Computed values

mBEEF gives a neutral H interstitial defect (H_i) in Sr3AlO (strontium aluminum oxide) in Pm-3m, No. 221 (simulation box of 40 atoms) a density of states within about 0.4 eV of the Fermi level of 0.592 states/eV per atom. vdW-DF2 gives a (11-20) slab of Nb-Ru compound Nb2Ru in P-3m1, No. 164 (4.5 Å thick layer) a calculated band gap of 0.00 eV.